DFT results

- Al$_4$Sb$_3$As (space group No. 215), vanadium at the aluminum position, atomically ordered alloy: r²SCAN+rVV10 distance from the V atom to its nearest neighbour, As (charge 0) 2.51 Å, displacement of the V atom from the lattice site (charge 0) 0.10 Å, distance from the V atom to its nearest neighbour, As (charge -1) 2.52 Å, displacement of the V atom from the lattice site (charge -1) 0.27 Å